Computed values

compound; symmetry; method; density [g/cm³]; mean distance to the nearest neighbour [Å]; lattice constant a [Å]; lattice constant c [Å]; mean distance from the Ti site to its 12 nearest neighbours [Å]; expt.
TiB₂; I4₁/amd; r2SCAN; 4.550; 1.945; 3.106; 10.52; 2.357; TiB2 (P6/mmm): density 4.48 g/cm³ (bulk ceramic)